According to DFT-LDA, GeTe (germanium monotelluride) (P63mc) has a calculated electronic band gap of 0.3 eV. In the lab, GeTe (R3m) shows an optical gap of 0.8 eV (crystalline, approximate absorption edge, probably Burstein-shifted above the true gap).
At the DFT-LDA level, an atomically thin sheet of HfPbNP (+1.5% equibiaxial in-plane strain) shows a calculated electronic band gap of 0.0 eV.
At the MACE-MPA-0 (machine-learned potential) level, Ti3C2Ge (P63/mmc) (+1.5% biaxial (0001) strain at constant perpendicular cell length) shows a lowest optical-branch frequency at the BZ center (negative for an imaginary mode) of 73.48 cm-1.
According to SCAN, SnPb5S3Se3 (Cm) (remark: doubtful: it includes the strain energy of another functional's geometry) has a formation energy of -0.6 eV atom⁻¹.
According to GGA-PBEsol, Ti3WIrCu5 (Amm2) (at 8 GPa) has a density of states within about 0.2 eV of the Fermi energy of 0.655 states/eV per atom.
At the HSE06@PBE level, PbAl2ZrO6 (Imm2) shows a calculated electronic band gap of 3.9 eV.
According to GW (G0W0 from PBE), wurtzite silicon carbide (from an initial WZ structure) has a calculated electronic band gap of 3.2 eV. Experiment gives it a band gap of 3.2 eV (2H).
According to GGA-PBEsol, CdMg5O6 (C2/m) (+1.5% biaxial strain parallel to (001)) has an average electron effective mass of 0.31 m₀.